Simulation summary

1. Sr2PtNi3Ge4 [C222], zinc replacing nickel (Zn(Ni)) (4-fold site), 1 out of 9: HSE electronic density of states near the Fermi level (within about 0.4 eV) 0.383 states/eV per atom
2. YBi3O4Se2 [Amm2]: LDA (remark: doubtful: it includes the strain energy of another functional's geometry) mixing enthalpy with respect to I4/mmm Bi2O2Se and I4/mmm Y2O2Se 10.24 meV per atom
3. CaAuIn2(001) slab [Cmcm], 11.3 Å thin film: r²SCAN electronic density of states near the Fermi level (within about 0.2 eV) 0.614 states/eV per atom
4. VMo2 [C2/m], (001) surface, 4.4 Å film: GGA-PBEsol calculated band gap E_g 0.00 eV
5. ordered Ti3Mo1.5W0.5Rh [I4mm]: GGA-PBEsol volume 15.0 Å³/atom
6. Mg2YAu2(100) slab [I4/mmm], 8.1 Å thin film: TM (remark: doubtful) electronic density of states near the Fermi level (within about 0.2 eV) 0.552 states/eV per atom
7. TaNb4VC3 [P3m1], boron replacing carbon (B(C)) (next to 3 Nb and 3 V), 1 out of 12: HSE electronic density of states near the Fermi level (within about 0.4 eV) 0.282 states/eV per atom
8. Ge6SiC(11-20) slab [R3m], 7.6 Å thin film: r²SCAN surface formation energy 0.89 J m⁻²
9. La2CuZn4Al3 [P-4m2], neutral Al-on-La antisite, 30-atom cell, from the pure elements: rVV10 (remark: doubtful: it includes the strain energy of another functional's geometry) formation energy 3.08 eV
10. BiGaTeO6(11-20) slab [P312], 5.2 Å thin film: HSE ionization potential (IP) 8.13 eV
11. LaBrI2 [Cmcm], nanosheet, 1 layer thick: HSE12s ionization potential (IP) 6.96 eV
12. ordered W0.5Mo0.5(111) slab [Fd-3m], 3.6 Å thin film: r²SCAN work function 4.21 eV
13. Sc2C [P-3m1], Ti substituting for Sc, 1 in 18: GGA-PBEsol ΔE_sub -0.05 eV
14. NbFeIr2 [P4/mmm]: GGA-PBEsol lattice constant a 3.830 angstrom, length of lattice vector c 3.771 angstrom
15. Mg3ZrPt2 [Pmc2_1]: PET-OMat-S (machine-learned potential) softest optical mode frequency at q = 0 (negative if unstable) 39.82 cm-1
16. Ge3Si2C [P3m1], neutral Si-on-Ge antisite (next to 1 C), 54-atom cell: BEEF-vdW electronic density of states near the Fermi level (within about 0.4 eV) 0.097 states/eV per atom
17. Zr2Ta2MoC5 [C2/m], neutral C vacancy (next to 3 Mo and 3 Zr), 30-atom cell, from the pure elements: MS-B86bl (remark: doubtful: it includes the strain energy of another functional's geometry) formation energy -0.32 eV
18. CaRuCoAs2(100) slab [I-4m2], 5.9 Å thin film: HSE12s calculated band gap E_g 0.00 eV
19. Mg3Nb6O11 [P-3m1], chromium replacing magnesium (Cr(Mg)) (6-fold site), 1 out of 6: r²SCAN (remark: doubtful: the moment doesn't fit the electron count, so bands are partly filled on this k-mesh) total magnetic moment per cell 2.437 μB, largest on-site spin moment 2.523 μB
20. ordered Cd0.875Zn0.125O [P4/mmm]: r²SCAN lattice constant a 4.687 angstrom, length of lattice vector c 9.334 angstrom
21. Mg2Sc2Pt3 [R-3m], (10-11) surface, 11.6 Å film: SevenNet-0 (machine-learned potential) surface formation energy 1.26 J m⁻²
22. TiMo3S5Se3 [Cm], neutral sulfur-on-molybdenum antisite defect (S(Mo)) (site 2 of 3), calculated in a cell of 24 atoms: HSE06+D3(BJ) electronic density of states near the Fermi level (within about 0.4 eV) 0.194 states/eV per atom
23. GdCuS2(100) slab [P2_1/c], 12.5 Å thin film: GGA-PBEsol ionization potential (IP) 4.43 eV
24. TiTaN [P3m1], zirconium replacing titanium (Zr(Ti)), doped with 16.7% zirconium: r²SCAN lattice constant a 3.050 angstrom, length of lattice vector c 4.880 angstrom, average distance from the impurity site to the 3 nearest atoms 2.212 angstrom, relative change in mean atomic volume 2.510 %